Simulation summary

* H2(a) → 2 H(a) over Ru(0001) predosed with F to 11.8 atoms/nm², 1.02 nm² surface supercell: r²SCAN+rVV10//rev-vdW-DF2 (remark: the same calculation in rev-vdW-DF2 missed its lab check on clean surfaces' barriers) activation barrier from the adsorbed reactant 0.35 eV, reverse activation barrier from the separately adsorbed products 0.22 eV, energy of the transition state relative to the gas-phase reactant 0.30 eV
* amorphous InGaZnO4 surface carrying 6.9 × 10¹⁴ OH/cm², band of the Si-H stretch of SiH2 bonded to N and O (the lower in wavenumber of 2 such; one mode per cell) at the reacting site before the step O-H* + O-SiH2(NEt2)* → (O)2SiH2* + HNEt2 (earlier: SiH2(NEt2)2 binds at O-H and loses NEt2 as HNEt2), 1.2 nm² supercell: PBEsol (remark: not checked against measurements; one small patch, and a learned potential made the glass) infrared intensity (per cell, field normal to the surface) 39 km/mol
* hydroxylated alpha-phase Al2O3(0001) carrying 5.1 on-top OH and 5.1 bridging OH per nm², etch step *Al + *OH + HBr(g) → *Al-Br + H2O(g) (HBr turning OH into H2O), 1.37 nm² supercell: transition-state theory on r²SCAN+rVV10 (remark: not checked against measurements; a barrierless path may exist; a higher saddle may lie on the way; other bonds change too; the products lie above the transition state; the saddle covers only a later part of the step) log10 of the rate constant of crossing the barrier in s⁻¹ (from the start of the path, 25 °C) 10.1, log10 of the rate constant of crossing the barrier in s⁻¹ (from the start of the path, 250 °C) 11.0, log10 of the rate constant of crossing the barrier in s⁻¹ (from the start of the path, 600 °C) 11.5
* amorphous Ga-Zn oxide (Ga:Zn = 1:5), O atom (bonded to 2 Ga and 1 Zn; 3.62 Å from the defect) at interstitial H (charge -1; as H on metal; nearest metals Zn at 1.6 Å, Zn at 1.7 Å, Zn at 3.1 Å, Zn at 3.5 Å and Ga at 3.5 Å): r²SCAN (remark: not checked against measurements; a learned potential made the glass; usually not the lowest form at this charge; includes a lasting rearrangement of the glass; without the cell's charged background, about 0.2 eV higher per unit of positive charge; with the core hole its sign may differ) initial-state O 1s binding-energy shift (relative to its element's mean in the defect-free film) -0.02 eV, initial-state O 1s binding-energy shift (relative to the same atom without the defect) -0.03 eV
* non-crystalline In–Ga–Zn oxide with [In]:[Ga]:[Zn] = 5:1:3, O atom (neighbours Ga at 1.83 Å (which has 4 O), In at 2.07 Å (5 O), In at 2.18 Å (6 O)), defect-free quenched configuration #5, spectral broadening 1 eV, measured ZnO peak used as the energy calibration standard: LAK with a full core hole on r²SCAN geometries (remark: not checked against measurements; a learned potential made the glass) peak cross-section of the O K-edge absorption (1st of 2 peaks) 1.14 Mb, peak cross-section of the O K-edge absorption (2nd of 2 peaks) 0.99 Mb
* GaN (wurtzite), Be content 25% and Hf content 25% of cation sites, σ = 0, Ga24Be12Hf12N48 SQS (one configuration), lowest path found for P reversal of 48 f.u., no constraint on the path: r²SCAN+rVV10 (remark: not checked against measurements) switching barrier 64.4 meV per formula unit
* (0001)-oriented LaF3 surface, ligand transfer F* + GaCl3 → Cl* + GaFCl2, which hands Cl to a top La atom (originally bonded to 9 F), surface unit cell of 1.33 nm²: HSE06-D3(BJ)//r²SCAN+rVV10 (remark: not checked against measurements) adsorption energy before reaction (negative if bound) -1.82 eV, reaction energy (from the separated reactants to the separated products) 0.13 eV, reaction energy (from the separated reactants to the adsorbed products, before desorption) -0.96 eV, desorption energy of the gaseous product 1.08 eV
* fluorinated wurtzite ZnO(10-10) (F coverage 11.9 nm⁻²), surface Zn atom (bonded to 2 O and 2 F, and to O of the adsorbate; 2.6 Å below the adsorbate-free surface's top heavy atom) beside intact adsorbed acetic acid, 0.75 nm⁻² coverage: HSE06 ΔSCF on r²SCAN+rVV10 geometries (remark: its lab check passed, but had no case like this; the surface is metastable, as it has a lower form) core-level Zn 2p3/2 binding-energy shift (relative to the substrate's own line) 0.48 eV
* Ir (Fm-3m), cleavage through a sheet of interstitial H in the (111) plane, 5.21 H per nm² or 1 per 3 primitive cells of the plane, neutral cell, cut between atomic planes 2.22 Å apart: r²SCAN (remark: not checked against measurements) change in the rigid work of separation per H atom (from the pure crystal's) -1.42 eV, peak traction (in rigid separation) 34.3 GPa, relative change in the peak traction (from the pure crystal's) -20.0 %
* bare Cu(111), band of the antisymmetric C-H stretch of CH2 bonded to C and S (mixed with the antisymmetric C-H stretch of CH3 bonded to C; one mode per cell) at the reacting site after the step EtSH → SEt* + H* (EtSH dissociates at a bond to H), 0.9 nm² cell: PBEsol (remark: not checked against measurements; the product may have lower forms) infrared intensity (per cell, field normal to the surface) 8.3 km/mol
* aluminum nitride, substitutional Ta on the Al site (Ta_Al), charge 0, spin 1, about C3v symmetry, nucleus: Al with 4 N at 1.89 to 1.97 Å, 4.62 Å from the atom with the most spin: HSE06 (remark: the isotropic part lacks core polarization) principal ²⁷Al hyperfine value (smallest in size) -1.58 MHz, principal ²⁷Al hyperfine value (middle in size) -1.58 MHz, principal ²⁷Al hyperfine value (largest in size) -1.73 MHz
* amorphous Ga-Zn oxide (Ga:Zn = 5:1), O atom (bonded to 3 Ga; 3.81 Å from the defect) at an O vacancy holding one H (charge -1; as H on metal; the missing O was bonded to 2 Ga and 2 Zn; nearest metals Zn at 1.6 Å, Ga at 1.8 Å, Ga at 2.1 Å, Zn at 2.2 Å and Ga at 3.2 Å): LAK on r²SCAN geometries (remark: such values missed their lab check; a learned potential made the glass; metals trap two of the electrons) quadrupole coupling C_Q of ¹⁷O 5.30 MHz